Q: What does PBEsol+DMFT give for FePt<sub>6</sub>Hg [P4/mmm] (at the lattice parameters of FePt<sub>6</sub>Zn)?
A: The largest lasting moment of a d shell in the paramagnet is 2.738 μB and the largest instantaneous moment of a d shell is 2.913 μB.

Q: What does PBEsol+DMFT give for MgCoFe2B [P4/mmm]?
A: The largest lasting moment of a d shell in the paramagnet is 1.597 μB, the largest instantaneous moment of a d shell is 2.168 μB and the mass enhancement of the quasiparticles is 3.857.

Task: estimate the PBEsol+DMFT result for Cd<sub>5</sub>MnPt<sub>6</sub> [Immm].
Answer: largest lasting moment of a d shell in the paramagnet 4.033 μB and largest instantaneous moment of a d shell 4.117 μB

Q: What does PBEsol+DMFT give for Mg<sub>2</sub>Co<sub>2</sub>Ga [Immm]?
A: The largest lasting moment of a d shell in the paramagnet is 0.378 μB, the largest instantaneous moment of a d shell is 1.378 μB and the mass enhancement of the quasiparticles is 1.809.

Q: What does PBEsol+DMFT give for CaMgTi4O10 [Amm2]?
A: The largest lasting moment of a d shell in the paramagnet is 0.000 μB and the largest instantaneous moment of a d shell is 1.203 μB.

Q: What does PBEsol+DMFT give for Zr<sub>3</sub>CrSi<sub>4</sub>C<sub>8</sub> [P1]?
A: The largest lasting moment of a d shell in the paramagnet is 0.589 μB, the largest instantaneous moment of a d shell is 1.976 μB and the mass enhancement of the quasiparticles is 1.259.

Q: What does PBEsol+DMFT give for C<sub>10</sub>H<sub>24</sub>Cu<sub>2</sub>N<sub>4</sub>O<sub>8</sub> [P-1] (under 1 GPa) (remark: not the ground state)?
A: The largest lasting moment of a d shell in the paramagnet is 0.819 μB and the largest instantaneous moment of a d shell is 0.920 μB.

Q: What does PBEsol+DMFT give for NbSn<sub>2</sub> [P6<sub>4</sub>22]?
A: The largest lasting moment of a d shell in the paramagnet is 0.169 μB, the largest instantaneous moment of a d shell is 1.775 μB and the mass enhancement of the quasiparticles is 1.113.

Task: estimate the PBEsol+DMFT result for Y<sub>8</sub>Fe [P-62m].
Answer: largest lasting moment of a d shell in the paramagnet 0.767 μB, largest instantaneous moment of a d shell 1.886 μB and mass enhancement of the quasiparticles 1.250

Q: What does PBEsol+DMFT give for Ir2Co5 [R-3m] (+2.25% biaxial strain in the (0001) plane, other dimensions held)?
A: The largest lasting moment of a d shell in the paramagnet is 0.954 μB, the largest instantaneous moment of a d shell is 1.682 μB and the mass enhancement of the quasiparticles is 2.173.

Task: estimate the PBEsol+DMFT result for Mn<sub>2</sub>CrGeS<sub>6</sub> [R3] (+3% uniaxial deformation along [0001]).
Answer: largest lasting moment of a d shell in the paramagnet 2.906 μB and largest instantaneous moment of a d shell 3.192 μB

Q: What does PBEsol+DMFT give for TiNbCr<sub>2</sub>N<sub>4</sub> [Pmm2] (under 4.5 GPa)?
A: The largest lasting moment of a d shell in the paramagnet is 2.163 μB and the largest instantaneous moment of a d shell is 2.628 μB.